Computed values

Q: What does optB88-vdW//rev-vdW-DF2 give for C2H4 adsorbed on Ru/Si-terminated CsCl-type RuSi(110) (remark: the same calculation in rev-vdW-DF2 missed its lab check on binding energies)?
A: The Gibbs free energy change on adsorption (harmonic) at 200 °C and 10 Pa is 0.29 eV, the Gibbs free energy change on adsorption (harmonic) at 300 °C and 10 Pa is 0.53 eV and the Gibbs free energy change on adsorption (harmonic) at 400 °C and 10 Pa is 0.77 eV.